{"compound": "isolated neutral Ga–Mo atom pair", "system": "lowest-lying state found, central collision (b = 0), energy in the centre-of-mass frame", "method": "scalar-relativistic MP2", "remark": "not checked against measurements", "distance of closest approach (at 1 eV) [Å]": 2.018, "distance of closest approach (at 3 eV) [Å]": 1.853, "distance of closest approach (at 10 eV) [Å]": 1.599, "distance of closest approach (at 30 eV) [Å]": 1.356, "distance of closest approach (at 100 eV) [Å]": 1.078, "distance of closest approach (at 300 eV) [Å]": 0.835}
{"compound": "isolated neutral Ge–Kr atom pair", "system": "lowest-lying state found, central collision (b = 0), energy in the centre-of-mass frame", "method": "scalar-relativistic ωB97M-V", "remark": "not checked against measurements", "distance of closest approach (at 1000 eV) [Å]": 0.609, "distance of closest approach (at 3000 eV) [Å]": 0.4231}
{"compound": "isolated neutral Ag–I atom pair", "system": "lowest-lying state found, central collision (b = 0), energy in the centre-of-mass frame", "method": "scalar-relativistic r2SCAN", "remark": "not checked against measurements", "distance of closest approach (at 1 eV) [Å]": 1.970, "distance of closest approach (at 3 eV) [Å]": 1.885, "distance of closest approach (at 10 eV) [Å]": 1.711, "distance of closest approach (at 30 eV) [Å]": 1.493, "distance of closest approach (at 100 eV) [Å]": 1.227, "distance of closest approach (at 300 eV) [Å]": 0.987}
{"compound": "isolated neutral Cl–Cu atom pair", "system": "lowest-lying state found, central collision (b = 0), energy in the centre-of-mass frame", "method": "scalar-relativistic ωB97M-V", "remark": "not checked against measurements", "distance of closest approach (at 1000 eV) [Å]": 0.491, "distance of closest approach (at 3000 eV) [Å]": 0.3276}
{"compound": "isolated neutral Cr–As atom pair", "system": "lowest-lying state found, central collision (b = 0), energy in the centre-of-mass frame", "method": "scalar-relativistic ωB97M-V", "remark": "not checked against measurements", "distance of closest approach (at 1000 eV) [Å]": 0.541, "distance of closest approach (at 3000 eV) [Å]": 0.3811}
{"compound": "isolated neutral Sc–Nb atom pair", "system": "lowest-lying state found, central collision (b = 0), energy in the centre-of-mass frame", "method": "scalar-relativistic MP2", "remark": "not checked against measurements", "distance of closest approach (at 30 eV) [Å]": 1.276, "distance of closest approach (at 100 eV) [Å]": 1.031, "distance of closest approach (at 300 eV) [Å]": 0.805, "distance of closest approach (at 1000 eV) [Å]": 0.572}
{"compound": "isolated neutral Mg–Kr atom pair", "system": "lowest-lying state found, central collision (b = 0), energy in the centre-of-mass frame", "method": "scalar-relativistic Hartree-Fock", "remark": "not checked against measurements", "distance of closest approach (at 1000 eV) [Å]": 0.4833, "distance of closest approach (at 3000 eV) [Å]": 0.3156}
{"compound": "isolated neutral Cs–Hg atom pair", "system": "lowest-lying state found, central collision (b = 0), energy in the centre-of-mass frame", "method": "scalar-relativistic Hartree-Fock", "remark": "not checked against measurements", "distance of closest approach (at 1000 eV) [Å]": 0.789, "distance of closest approach (at 3000 eV) [Å]": 0.578}
{"compound": "isolated neutral Co–Zn atom pair", "system": "lowest-lying state found, central collision (b = 0), energy in the centre-of-mass frame", "method": "scalar-relativistic CCSD(T)", "remark": "not checked against measurements; less sure, as one determinant describes the pair poorly", "distance of closest approach (at 30 eV) [Å]": 1.242}
{"compound": "an isolated pair of neutral Mo and W atoms", "system": "lowest electronic state found, head-on collision, by centre-of-mass energy", "method": "scalar-relativistic LDA", "remark": "not checked against measurements; lacks spin-orbit coupling, which matters here", "distance of closest approach (at 1 eV) [Å]": 1.577, "distance of closest approach (at 3 eV) [Å]": 1.546, "distance of closest approach (at 10 eV) [Å]": 1.467, "distance of closest approach (at 30 eV) [Å]": 1.337, "distance of closest approach (at 100 eV) [Å]": 1.138}
{"compound": "isolated neutral Rh–Os atom pair", "system": "lowest-lying state found, central collision (b = 0), energy in the centre-of-mass frame", "method": "scalar-relativistic MP2", "remark": "not checked against measurements; lacks spin-orbit coupling, which matters here", "distance of closest approach (at 30 eV) [Å]": 1.384, "distance of closest approach (at 100 eV) [Å]": 1.169}
{"compound": "an isolated pair of neutral Pd and Ba atoms", "system": "lowest electronic state found, head-on collision, by centre-of-mass energy", "method": "scalar-relativistic MP2", "remark": "not checked against measurements", "distance of closest approach (at 1 eV) [Å]": 1.877, "distance of closest approach (at 3 eV) [Å]": 1.806, "distance of closest approach (at 10 eV) [Å]": 1.657, "distance of closest approach (at 30 eV) [Å]": 1.462, "distance of closest approach (at 100 eV) [Å]": 1.212, "distance of closest approach (at 300 eV) [Å]": 0.981}
{"compound": "an isolated pair of neutral C and Cd atoms", "system": "lowest electronic state found, head-on collision, by centre-of-mass energy", "method": "scalar-relativistic PBE0", "remark": "not checked against measurements", "distance of closest approach (at 1000 eV) [Å]": 0.4174, "distance of closest approach (at 3000 eV) [Å]": 0.2676}
{"compound": "isolated neutral Sn–Os atom pair", "system": "lowest-lying state found, central collision (b = 0), energy in the centre-of-mass frame", "method": "scalar-relativistic LDA", "remark": "not checked against measurements; lacks spin-orbit coupling, which matters here", "distance of closest approach (at 1 eV) [Å]": 1.881, "distance of closest approach (at 3 eV) [Å]": 1.828, "distance of closest approach (at 10 eV) [Å]": 1.697, "distance of closest approach (at 30 eV) [Å]": 1.500, "distance of closest approach (at 100 eV) [Å]": 1.236}
{"compound": "isolated neutral Si–Sc atom pair", "system": "lowest-lying state found, central collision (b = 0), energy in the centre-of-mass frame", "method": "scalar-relativistic LDA", "remark": "not checked against measurements", "distance of closest approach (at 1 eV) [Å]": 1.682, "distance of closest approach (at 3 eV) [Å]": 1.592, "distance of closest approach (at 10 eV) [Å]": 1.400, "distance of closest approach (at 30 eV) [Å]": 1.182, "distance of closest approach (at 100 eV) [Å]": 0.930, "distance of closest approach (at 300 eV) [Å]": 0.664}
{"compound": "isolated neutral Li–Mn atom pair", "system": "lowest-lying state found, central collision (b = 0), energy in the centre-of-mass frame", "method": "scalar-relativistic MP2", "remark": "not checked against measurements", "distance of closest approach (at 1 eV) [Å]": 2.089, "distance of closest approach (at 10 eV) [Å]": 1.129, "distance of closest approach (at 30 eV) [Å]": 0.860, "distance of closest approach (at 100 eV) [Å]": 0.616, "distance of closest approach (at 300 eV) [Å]": 0.4172, "distance of closest approach (at 1000 eV) [Å]": 0.2584}